tetragonal TlSe(100) covered by hexagonal ScTe(10-10) / r2SCAN+rVV10 / shortest distance across 2.49 Å / interface dipole -1.66 eV
P6/mmm YSi2(10-10) on Pnma SrHfO3(010) / r2SCAN+rVV10 / shortest distance across 1.78 Å / interface dipole 1.36 eV
low-BaSi2O5(100) covered by body-centered cubic Ta(110) / r2SCAN+rVV10 / shortest distance across 2.13 Å / interface dipole 4.32 eV
orthorhombic GeSe(001) covered by cubic CoSi2(110) / r2SCAN+rVV10 / shortest distance across 2.25 Å / interface dipole 0.703 eV
tetragonal ZnGeAs2(101) covered by cubic VH2(110) / r2SCAN+rVV10 / shortest distance across 1.97 Å / interface dipole -0.892 eV
Im-3m Nb(110) on P21/c CaTiSiO5(100) / r2SCAN+rVV10 / shortest distance across 2.16 Å / interface dipole 0.846 eV
cubic BaSnO3(100) covered by cubic YPt3(100) / r2SCAN+rVV10 / shortest distance across 2.59 Å / interface dipole 0.136 eV
cubic InP(100) covered by orthorhombic perovskite KNbO3(100), coincidence cell 2 / r2SCAN+rVV10 / shortest distance across 2.06 Å / interface dipole -1.94 eV
cubic CdSe(110) covered by fcc Co(111), coincidence cell 2 / r2SCAN+rVV10 / shortest distance across 2.40 Å / interface dipole 0.752 eV
cubic Si(111) covered by orthorhombic BaB2Se6(001), coincidence cell 4 / r2SCAN+rVV10 / shortest distance across 2.28 Å
monoclinic Al2O3(100) covered by hexagonal AlB2(10-11) / r2SCAN+rVV10 / shortest distance across 1.94 Å / interface dipole 1.10 eV
tetragonal Sr3SiO5(100) covered by cubic Ni3Ge(100) / r2SCAN+rVV10 / shortest distance across 1.95 Å / interface dipole 2.93 eV
tetragonal TmOI(001) covered by hexagonal Zr(0001) / r2SCAN+rVV10 / shortest distance across 3.09 Å / interface dipole 1.22 eV
rhombohedral TlBiTe2(11-20) covered by rhombohedral Pd20Te7(10-11) / r2SCAN+rVV10 / shortest distance across 2.64 Å / interface dipole 0.330 eV
Fm-3m TaN(100) on I4/mcm TlInTe2(211) / r2SCAN+rVV10 / shortest distance across 2.80 Å / interface dipole -1.00 eV
pyrochlore Gd2Ti2O7(110) covered by Mn5Si3-type Ti5Si3(10-10) / r2SCAN+rVV10 / shortest distance across 1.97 Å / interface dipole 1.18 eV